Simulation summary

Co$_2$NiCuAl$_4$ (P4/mmm), neutral H$_{\mathrm{i}}$ defect, 32-atom cell by DFT (PBEsol) -> greatest distance moved by any host atom 0.126 Å
Zr3GeO8 (I-42m), neutral O interstitial, 24-atom cell by r2SCAN meta-GGA -> greatest distance moved by any host atom 0.998 Å
NaSrTa2O6 (Cmmm), neutral H interstitial, 30-atom cell by r2SCAN meta-GGA -> greatest distance moved by any host atom 0.537 Å
SrCu (Pnma), neutral Cu vacancy (site 1 of 2), 32-atom cell by r2SCAN meta-GGA -> greatest distance moved by any host atom 0.244 Å
EuMg$_2$Sb$_2$ (P$\bar{3}$m1), neutral Kr$_{\mathrm{i}}$ defect, 30-atom cell by DFT (PBEsol) -> greatest distance moved by any host atom 0.090 Å
LaHfP$_2$ (R$\bar{3}$m), neutral B$_{\mathrm{i}}$ defect, 28-atom cell by r2SCAN meta-GGA -> greatest distance moved by any host atom 0.418 Å
Ag$_2$Sn$_3$GeTe$_6$ (P$\bar{1}$), neutral O$_{\mathrm{i}}$ defect, 36-atom cell by r2SCAN meta-GGA -> greatest distance moved by any host atom 0.682 Å
TiPt$_4$S$_4$Se$_6$ (P3m1), neutral Ti$_{\mathrm{i}}$ defect, 45-atom cell by r²SCAN+D3(BJ) -> greatest distance moved by any host atom 0.210 Å
TiMo$_5$Ir$_2$ (P$\bar{4}$m2), neutral V$_{\mathrm{Mo}}$ defect (next to 2 Ti), 32-atom cell by r2SCAN meta-GGA -> greatest distance moved by any host atom 0.183 Å
SnGeSi$_4$N$_8$ (Pm), neutral V$_{\mathrm{N}}$ defect (site 7 of 8), 28-atom cell by r2SCAN meta-GGA -> greatest distance moved by any host atom 0.177 Å
In2Ga6N7Sb (Pm), neutral In interstitial, 32-atom cell by DFT (PBEsol) (remark: doubtful: a label or description may not fit the structure that was computed) -> greatest distance moved by any host atom 2.478 Å
MgZn$_6$S$_6$Se (R3m), neutral O$_{\mathrm{i}}$ defect, 42-atom cell by r2SCAN meta-GGA -> greatest distance moved by any host atom 0.998 Å
Zr$_2$VS$_4$Te$_2$ (Cm), neutral Li$_{\mathrm{i}}$ defect, 27-atom cell by r²SCAN+D3(BJ) -> greatest distance moved by any host atom 0.101 Å
HfZrAs2S2 (C2), neutral H interstitial, 30-atom cell by r2SCAN meta-GGA -> greatest distance moved by any host atom 0.194 Å
In3GaPSb3 (P1), neutral In interstitial, 32-atom cell by r2SCAN meta-GGA -> greatest distance moved by any host atom 0.357 Å
AlB2-type VB$_2$, neutral N$_{\mathrm{i}}$ defect, 24-atom cell by r2SCAN meta-GGA -> greatest distance moved by any host atom 0.183 Å
InCrGaF$_6$ (C2), neutral H$_{\mathrm{i}}$ defect, 27-atom cell by HSE06 hybrid DFT -> greatest distance moved by any host atom 1.305 Å
Mg$_2$CdHgTe$_4$ (I$\bar{4}$), neutral Te$_{\mathrm{i}}$ defect, 32-atom cell by r2SCAN meta-GGA -> greatest distance moved by any host atom 1.305 Å
Ti$_6$Sn$_2$O (Fm$\bar{3}$m), neutral Ti$_{\mathrm{i}}$ defect, 36-atom cell by r2SCAN meta-GGA -> greatest distance moved by any host atom 0.680 Å
BeZn$_3$S$_4$ (P$\bar{4}$3m), neutral Cu$_{\mathrm{i}}$ defect, 32-atom cell by r2SCAN meta-GGA -> greatest distance moved by any host atom 0.123 Å
TlHgInCl$_6$ (P312), neutral Cl$_{\mathrm{i}}$ defect, 27-atom cell by r2SCAN meta-GGA -> greatest distance moved by any host atom 0.626 Å
Si$_7$C (I$\bar{4}$2m), neutral V$_{\mathrm{Si}}$ defect (site 2 of 3), 32-atom cell by r2SCAN meta-GGA (remark: doubtful) -> greatest distance moved by any host atom 0.465 Å
V$_2$TaNb$_2$C$_5$ (C2/m), neutral H$_{\mathrm{i}}$ defect, 30-atom cell by DFT (PBEsol) -> greatest distance moved by any host atom 0.310 Å
VF$_3$ (Pm$\bar{3}$m), neutral H$_{\mathrm{i}}$ defect, 32-atom cell by r2SCAN meta-GGA -> greatest distance moved by any host atom 0.011 Å
CaY$_2$Cu$_2$Al$_7$ (C2/m), neutral C$_{\mathrm{i}}$ defect, 36-atom cell by r2SCAN meta-GGA -> greatest distance moved by any host atom 0.427 Å
SrAu2In (P63/mmc), neutral H interstitial, 32-atom cell by r2SCAN meta-GGA -> greatest distance moved by any host atom 0.074 Å
Ce$_2$NiGa$_{10}$ (I4/mmm), neutral C$_{\mathrm{i}}$ defect, 26-atom cell by DFT (PBEsol) -> greatest distance moved by any host atom 0.234 Å
La$_3$FeAl$_3$Si$_2$ (P31m), neutral V$_{\mathrm{La}}$ defect, 27-atom cell by r2SCAN meta-GGA -> greatest distance moved by any host atom 0.151 Å
VCrPd$_6$ (P4/mmm), neutral C$_{\mathrm{i}}$ defect, 32-atom cell by DFT (PBEsol) -> greatest distance moved by any host atom 0.094 Å
Cd$_2$Sn$_3$ZnO$_6$ (Cm), neutral Zn$_{\mathrm{i}}$ defect, 24-atom cell by r²SCAN+D3(BJ) -> greatest distance moved by any host atom 3.025 Å
Pt3S2Se2Te2 (Cm), neutral S interstitial, 36-atom cell by r²SCAN+D3(BJ) -> greatest distance moved by any host atom 1.220 Å
FrBe$_2$BO$_3$F$_2$ (R32), neutral V$_{\mathrm{O}}$ defect, 36-atom cell by r2SCAN meta-GGA -> greatest distance moved by any host atom 0.156 Å